DFT results

formula & case & functional & remark & result \\
\hline
monolayer MgBr2 on monolayer ZrSe2 (parallel, AbC AbC → AbC BcA sliding) & stacking listed bottom to top, anions in uppercase, layers strained to a common in-plane lattice constant & rev-vdW-DF2 & not checked against measurements; sensitive to the choice of valence shells & interlayer binding energy in AbC AbC stacking 15.51 meV/Å^2; sliding barrier relative to AbC AbC stacking 19.10 meV per unit cell; energy barrier per unit area for interlayer sliding away from AbC AbC stacking 1.534 meV/Å^2; ΔE_slide out of AbC BcA stacking 6.42 meV per unit cell; interlayer shear strength τs out of AbC AbC stacking 309 MPa \\
heterostructure of monolayer ZrS2 on polar monolayer CuBiP2S6 & √3×√3 overlayer rotated by 30° on a 1×1 polar layer strained to match it, the polar layer's out-of-plane polarization pointing away from ZrS2, which sits on the face lacking Cu & optB86b-vdW & not checked against measurements; this method probably binds layers somewhat too strongly & interlayer E_bind 20.53 meV/Å^2 \\